Simulation summary

Compound; Case; Method; Result
uncovered MgO (100) crystal face; etch step CF4(g) → CF3 (on 1 Mg and 1 O) + F (on 1 Mg), with the surface's Mg-O parted (CF4 breaking its C-F bond), 1.41 nm² slab model; r2SCAN+rVV10; "F-C distance at the transition state (a bond that the reaction breaks) 1.51 Å; lower bound on the transition state's imaginary frequency 324 cm-1"
adsorbate-free (0001) surface of alpha-phase Al2O3; etch step COF2(g) → COF (on 1 Al and 1 O) + F (on 1 Al), with the surface's Al-Al, Al-O and Al-O parted (COF2 breaking its C-F bond), 1.37 nm² slab model; r2SCAN+rVV10; F-C distance at the transition state (a bond that the reaction breaks) 1.50 Å